Computed values

Calculations on Hf2SrBaO6 [Fm-3m, #225] with SevenNet-0 (machine-learned potential) yield a bulk modulus B_0 of 165 GPa.

With MACE-MPA-0 (machine-learned potential), we obtain for Ni2Co21B6 [Fm-3m] a bulk modulus B_0 of 228 GPa.

Calculations on MgZn2O3 [P3m1] with DFT-r2SCAN yield a bulk modulus B_0 of 141 GPa.

With PET-OMat-S (machine-learned potential), we obtain for CsSnBr3 [Pm-3m] (on the lattice of CsSnI3) a bulk modulus B_0 of 7 GPa.